{"formula": "Bi diffusion along the Σ9 (221)[1-10] symmetric tilt grain boundary in fcc Cu", "xc": "RPBE", "remark": "the same calculation in r2SCAN missed its lab check", "relative stability of substitutional Bi (energy above the lowest-energy Bi state there) [eV]": 0.44, "relative energy of the substitutional Bi–vacancy pair on Cu sites, referenced to the most stable Bi state there [eV]": 0.00, "relative energy of the Bi interstitial or interstitialcy, referenced to the most stable Bi state there [eV]": 1.01}
{"formula": "amorphous phase of InGaZnO4 (3 K/ps quench)", "case": "O atom (bonded to 1 In, 1 Ga and 1 Zn at 1.91 to 2.13 Å), defect-free, quenched sample 2", "xc": "r²SCAN with semicore states", "remark": "such values missed their lab check; a learned potential made the glass; the sign means little, as η is near 1", "oxygen-17 quadrupolar coupling C_Q [MHz]": -2.92}
{"formula": "MgO", "sg": "Fm-3m", "case": "Cd on Mg's site, neutral, 1e20 defects/cm³", "xc": "PBEsol (partly with r²SCAN force constants) + T-matrix and Boltzmann transport", "remark": "the same calculation in r2SCAN missed its lab check", "lattice thermal conductivity κL at 200 K [W/(m K)]": 58.2, "lattice thermal conductivity κL at 400 K [W/(m K)]": 31.6, "lattice thermal conductivity κL at 600 K [W/(m K)]": 20.8}
{"formula": "silanol-terminated SiO2(101) in the α-cristobalite structure, αOH = 4.9 OH/nm² (single silanols only)", "case": "reaction O-Hf(NEt2)3* + H2O + H2O → O-Hf(NEt2)2(OH)* + HNEt2 + H2O (co-reactant's ligand exchange; following O-H* + Hf(NEt2)4 → O-Hf(NEt2)3* + HNEt2; the grafted Hf is bonded to one O and one OH of the surface), 1.63 nm² cell", "xc": "ωB97M-V//r²SCAN+rVV10", "remark": "r2SCAN+rVV10 missed its lab check on barriers; a barrierless path may exist; a higher saddle may lie on the way; a lower path may exist", "transition-state energy relative to the adsorbed state [eV]": 0.56, "transition state energy with respect to the isolated reactants [eV]": -0.47}
{"formula": "the aqueous cleavage of the Ge-O bond of Ge(OH)3-OSiH3 (a cluster model of SiGe's oxide) by H2PO4⁻", "case": "3 further explicit waters, etchant at 1 mol/L, associative path", "xc": "ωB97M-V/C-PCM//B3LYP-D4", "remark": "this method missed its lab check", "Gibbs free energy of association of the separated reactants into the reactant complex at 25 °C [kJ mol⁻¹]": -4.3, "Gibbs free energy of the first transition state (Ge-O bond formation) relative to the separated reactants at 25 °C [kJ mol⁻¹]": 13.1, "Gibbs energy of the addition intermediate at 25 °C measured from the isolated reactants [kJ mol⁻¹]": -3.2, "G(TS2) − G(separated reactants) for Ge–O bond breaking with H transfer at 25 °C [kJ mol⁻¹]": 19.6, "ΔG of the product complex vs. separated reactants (25 °C) [kJ mol⁻¹]": 6.0}
{"formula": "hydroxylated α-Al2O3(0001), with 15.3 bridging OH per nm²", "case": "F atom (in F4HMoO; bonded to Mo) of the adsorbed product of the step O-MoF5* + H2O → O-MoF4(OH)* + HF (earlier: MoF6 binds at O-H and loses F as HF), coverage 0.73 per nm²", "xc": "r²SCAN on r²SCAN+rVV10 geometries", "remark": "the product may have lower forms", "ground-state partial charge on F from Bader analysis [e]": -0.63}
{"formula": "the reaction CH3CH2OH* → CH3CH2O* + H* on Mo(110) precovered with 10.7 F per nm²", "case": "1.12 nm² cell", "xc": "RPBE//rev-vdW-DF2", "remark": "the layer has a lower arrangement that the search missed; the barrier may be too high, as the path starts above the reactants' lowest state; any barrier to entering the layer is left out", "Ea,app (from the gas-phase reactant) [eV]": 0.50}
{"formula": "ZB GaN containing zirconium dopants on 18.8% of cation sites and compensating cation vacancies at a site fraction of 6.25%", "case": "stress-free, one quasi-random Ga36Zr9N48 cell", "xc": "HSE06 on r²SCAN+rVV10 geometries", "remark": "not checked against measurements", "energy relative to the wurtzite phase [meV per formula unit]": 57.1}